First-principles data

harmonic transition-state theory on rev-vdW-DF2 run on CH3OH* → CH3* + OH* on Rh(211) precovered with 5.6 Cl atoms/nm², slab area 1.07 × 10⁻¹⁴ cm² per cell (remark: this method missed its lab check on clean surfaces' barriers) finished: log10 of the forward rate constant in s⁻¹ at 200 °C = -6.7, log10 of the forward rate constant in s⁻¹ at 300 °C = -3.4, log10 of the forward rate constant in s⁻¹ at 400 °C = -1.0, log10 of the reverse rate constant in s⁻¹ at 300 °C, per site at unit coverages = -1.8, log10 of the reactive uptake coefficient at 300 °C, excluding site blocking by the layer = -13.8
harmonic transition-state theory on rev-vdW-DF2 run on the reaction Ru(cyclo[C(CH(CH2)(CH3))CHCHC(CH3)CHCH])(chd)* → Ru(chd)* + cyclo[C(CH(CH2)(CH3))CHCHC(CH3)CHCH]* on Ru(10-15), chd: 1,3-cyclohexadiene (remark: this method missed its lab check on barriers; an adsorbate's ring lies on the surface, and has nearly left its metal; the barrier may be too low, as DFT didn't follow the whole path) finished: log10 of the forward rate constant in s⁻¹ at 200 °C = 11.8, log10 of the forward rate constant in s⁻¹ at 300 °C = 12.0, log10 of the forward rate constant in s⁻¹ at 400 °C = 12.2